First-principles data

r²SCAN run on Sn substituting for Si at the coincidence interface of Si-terminated CoSi2(111) with Ru(0001), substituting for Si 1.0 Å from the interface plane, one solute atom per 0.86 nm², matched at 7:13 surface cells, rotated by 5.2°, Ru strained by 2% and 2% (remark: not checked against measurements; an idealized interface, with no sites tried inside the Ru) finished: solute binding energy relative to a substitutional site in bulk CoSi2, negative if bound = 0.27 eV